First-principles data

* Ru4HgNa3O12 [R3]: hybrid DFT (HSE06) calculated band gap 1.19 eV